First-principles data

RbGeF3 in Pna21, (110) surface
functional: DFT (r2SCAN)
surface energy per unit area: 0.22 J m⁻²

(101̄0)-oriented wurtzite gallium nitride surface
functional: DFT (r2SCAN)
surface energy per unit area: 1.87 J m⁻²

(120)-oriented CsB₂PO₆ surface in Pna2₁, No. 33
functional: DFT (r2SCAN)
surface energy per unit area: 0.50 J m⁻²

(112̄1)-oriented Au₂Bi₃ surface in P6₃/mmc, No. 194
functional: r²SCAN+rVV10
surface energy per unit area: 0.64 J m⁻²

(210)-oriented ZnSbAsO₄ surface in Pbam, No. 55
functional: r²SCAN+rVV10
surface energy per unit area: 0.59 J m⁻²

(102)-oriented ordered In₀.₅Ga₀.₅S surface in Pnma, No. 62
functional: r²SCAN+rVV10
surface energy per unit area: 0.74 J m⁻²

(001)-oriented zirconium monoxide surface in C2/m, No. 12
functional: DFT (r2SCAN)
surface energy per unit area: 1.38 J m⁻²

(201)-oriented Sc₄Se₃S₂ surface in C2/m, No. 12
functional: r²SCAN+rVV10
surface energy per unit area: 0.64 J m⁻²